Calculated properties

compound & case & functional & remark & F-Cl bond distance [angstrom] & z − z(top heavy atom of the adsorbate-free surface) [angstrom] \\
\hline
bare, unpassivated (-111) surface of the monoclinic polymorph of HfO$_{2}$ & F atom (bonded to Cl) of intact adsorbed ClF3, θ = 0.76 nm⁻² & r²SCAN+rVV10 & at best metastable, as a reacted form is lower & 1.73 & 3.1 \\